When ScZr2N3 in P4/nmm is calculated with DFT (r2SCAN), the magnetic moment is 0.00 μB per atom.